crystal, symmetry, case, method, remark, result
CaZnO2, Pnma, "(001) surface, 16.0 Å film", GGA-PBEsol, -, CBM depth below vacuum 4.6 eV
Al3CuRu(110) slab, I4mm, d_slab = 4.4 Å, PET-OMat-S (machine-learned potential), -, surface formation energy 1.3 J/m2
Cr4W, I4/m, "O_{i}[0] center, periodic cell with 25 atoms", r²SCAN, -, DOS within ~0.4 eV of EF 0.764 states/eV per atom
Mo2ReSe6, Cm, "freestanding sheet, 2 monolayers", r2SCAN+D3(BJ), -, mean NN distance 2.501 Å; thickness between the outermost atoms 9.811 Å; mean layer spacing 6.451 Å
Ba8Bi5Se, I-4, "neutral Bi vacancy (site 2 of 2), 28-atom cell, from the pure elements", GGA-PBEsol, -, formation energy E_f 1.4 eV
CoFe6, -, "(11-20)-oriented film, film thickness ~10 Å, {321}-oriented with respect to the parent cubic axes, Al in place of the outermost Fe", HSE12s, doubtful, work function Φ 4.4 eV
BiOS, I4/mmm, "Va_{Bi}[0] center, periodic cell with 30 atoms", GGA-PBEsol, "doubtful: the moment doesn't fit the electron count, so bands are partly filled on this k-mesh", net magnetic moment of the simulation cell (spin only) 1.14 μB; largest on-site spin moment 0.070 μB
HfSe2SnTe2, P3m1, "Sb_{Te} center (next to 3 Hf), site fraction 1/8", LAK, -, DOS within ~0.4 eV of EF 0.258 states/eV per atom
Hg2SeTe(100) slab, Pmn2_1, d_slab = 6.7 Å, HSE12, doubtful: it includes the strain energy of another functional's geometry, surface formation energy 0.2 J/m2
Au2Ca3Sr4, C2/m, "Va_{Sr}[0] center (15-fold site), 27-atom host supercell, chemical potentials taken from the elemental phases", PET-OMat-S (machine-learned potential), -, formation energy E_f 0.9 eV
Cu5Ge, C2/m, "Va_{Cu}[0] center (site 1 of 3), copper-rich, 36 atoms/cell", HSE, doubtful: it includes the strain energy of another functional's geometry, formation energy E_f 0.8 eV
Ca3Pt4Si2, C2/m, -, SevenNet-0 (machine-learned potential), -, lowest ω_opt(Γ) (< 0 if imaginary) 47.40 cm^-1
B20 NiSi, -, "Fe_{Ni} center, site fraction 1/16", LDA, doubtful: it includes the strain energy of another functional's geometry, substitutional energy -0.8 eV
GeO8Ti3, P2, "P_{O} center (site 4 of 4), site fraction 1/32", r²SCAN, -, lattice parameter a 4.502 Å; cell parameter along the b axis 5.581 Å; lattice parameter c 4.928 Å; average distance from the dopant site to its 3 nearest neighbors 2.108 Å; change in cell volume per atom 3.638 %
ramsdellite O2Ti, Pnma, -, HSE, -, median ħω of optical transitions 8.090 eV
MoP2, Cmc2_1, "Ru_{Mo} center, site fraction 1/12", TM, -, DOS within ~0.4 eV of EF 0.193 states/eV per atom
Mo2Nb3W(010) slab, Cm, d_slab = 6.4 Å, BEEF-vdW, -, DOS within ~0.2 eV of EF 1.140 states/eV per atom
MnP-type WP, Pnma, "(110) surface, 7.0 Å film", PET-OMat-S (machine-learned potential), -, surface formation energy 2.1 J/m2
MnNi3(0001) slab, P6_3/mmc, d_slab = 4.0 Å, HISS, doubtful, DOS within ~0.2 eV of EF 0.277 states/eV per atom; electron spin polarization in an energy window around EF -9.89 %
AlMnNbNi, F-43m, -, PET-OMat-S (machine-learned potential), -, average volume per atom 13 Å³ per atom
AsIn4PSb2, I-42m, "Va_{As}[0] center, 32-atom host supercell, chemical potentials taken from the elemental phases", PET-OMat-S+D3(BJ) (machine-learned potential), -, formation energy E_f 2.0 eV
BaEr2NiO5(100) slab, Immm, d_slab = 3.7 Å, r2SCAN+SOC, doubtful: it includes the strain energy of another functional's geometry, surface formation energy 1.1 J/m2
CsKNa2Te2, C2/m, "Pb substituting for Na, 1 in 8", GGA-PBEsol, -, lattice parameter a 9.240 Å; cell parameter along the b axis 5.324 Å; lattice parameter c 9.055 Å; average distance from the dopant site to its 7 nearest neighbors 3.476 Å; change in cell volume per atom 2.054 %
Al2C3N3Ti8, P-3m1, -, r2SCAN+SOC, -, DOS within ~0.4 eV of EF 0.311 states/eV per atom